First-principles data

Q: What does PBE+D3(BJ) give for SiGeO4 [F-43m, cubic]?
A: The me* is 0.49 m0.